Computed values

Formula; System; Method; Remark; d_min(Ti–Si) [Å]; Length of the longest titanium–silicon bond [Å]; Distance from surface Ti to the bonded N atom of the adsorbate [Å]
bare C54-phase TiSi2(001); "surface Ti atom (bonded to 8 Si, and to N of the adsorbate; 0.2 Å above the adsorbate-free surface's top heavy atom; one of 2 alike) beside intact adsorbed ZrCp(NMe2)3, surface coverage 0.64 nm⁻²"; r2SCAN+rVV10; "the thin slab distorts; the surface is metastable, as it has a lower form; at best metastable, as a reacted form is lower"; 2.63; 2.96; 2.22